formula; space group; case; functional; result
Al4Zn3Pd8Ge; #221; (110) face, slab: large; the study of adsorption in BEEF-vdW (on RPBE's structures); "spread of the adsorption energy of H over BEEF-vdW's ensemble 0.10 eV; spread of the adsorption energy of CO over BEEF-vdW's ensemble 0.11 eV; spread of the adsorption energy of H less that of CO over BEEF-vdW's ensemble 0.06 eV"
WTiSbAs3; #12; (001) face, slab: large; the study of adsorption in BEEF-vdW (on RPBE's structures); "spread of the adsorption energy of H over BEEF-vdW's ensemble 0.10 eV; spread of the adsorption energy of CO over BEEF-vdW's ensemble 0.13 eV; spread of the adsorption energy of H less that of CO over BEEF-vdW's ensemble 0.14 eV"
Zr4HfN4; #87; (001) face; the study of adsorption in BEEF-vdW (on RPBE's structures); "spread of the adsorption energy of H over BEEF-vdW's ensemble 0.13 eV; spread of the adsorption energy of OH over BEEF-vdW's ensemble 0.29 eV; spread of the adsorption energy of H less that of OH over BEEF-vdW's ensemble 0.19 eV"
Pd5GeTe2; #139; (001) face, slab: large; the study of adsorption in BEEF-vdW (on RPBE's structures); "spread of the adsorption energy of H over BEEF-vdW's ensemble 0.14 eV; spread of the adsorption energy of S over BEEF-vdW's ensemble 0.27 eV; spread of the adsorption energy of H less that of S over BEEF-vdW's ensemble 0.18 eV"
Hf2S3; #70; (100) face, slab: large; the study of adsorption in BEEF-vdW (on RPBE's structures); spread of the adsorption energy of H over BEEF-vdW's ensemble 0.17 eV
InPd2Mg; #139; (114) face, slab: large; the study of adsorption in BEEF-vdW (on RPBE's structures); "spread of the adsorption energy of H over BEEF-vdW's ensemble 0.09 eV; spread of the adsorption energy of CO over BEEF-vdW's ensemble 0.12 eV; spread of the adsorption energy of H less that of CO over BEEF-vdW's ensemble 0.09 eV"
Pt2Ru5Zr4Hf2; #139; (001) face, slab: large; the study of adsorption in BEEF-vdW (on RPBE's structures); "spread of the adsorption energy of H over BEEF-vdW's ensemble 0.10 eV; spread of the adsorption energy of OH over BEEF-vdW's ensemble 0.11 eV; spread of the adsorption energy of H less that of OH over BEEF-vdW's ensemble 0.09 eV"
Co2Ge3Te; #14; (100) face, slab: large; the study of adsorption in BEEF-vdW (on RPBE's structures); "spread of the adsorption energy of H over BEEF-vdW's ensemble 0.11 eV; spread of the adsorption energy of S over BEEF-vdW's ensemble 0.14 eV; spread of the adsorption energy of H less that of S over BEEF-vdW's ensemble 0.15 eV"